Within DFT (r2SCAN), Tl2RuBr6 (space group C2/m) is found to have a volume of 30.6 Å³ per atom.

Within DFT (r2SCAN), KCoF₄ (space group Cmc2₁, no. 36) is found to have a density of 3.36 g/cm³, an energy above competing phases of 40 meV/atom and a cohesive energy of 4.03 eV/atom.

Within derived from G0W0 with the Wannier-Mott model (from r²SCAN), LiZn₂InSe₄ (space group Pmn2₁, no. 31) is found to have a calculated mismatch between the optical gap and 2.5 eV of 0.32 eV.

Ba2TaO3N (space group Cmcm) was studied in r²SCAN, of the electrons alone, at long wavelengths, where its refractive index equals 2.306 and its birefringence equals 0.371.

Eu₃Rh₈B₆ (space group Fmmm, no. 69) was studied in DFT (r2SCAN), where its net magnetic moment equals 1.19 μB per atom.

ZrFe₃B₂ (space group P6/mmm, no. 191) was studied in DFT-PBE, where its net magnetic moment equals 0.45 μB per atom.

Within DFT (r2SCAN), NaZnBeF₅ (space group C2/c, no. 15) is found to have a calculated least direct gap of 5.78 eV.

LaAgPb (space group F-43m) was studied in DFT-PBE, where its net magnetic moment equals 0.00 μB per atom.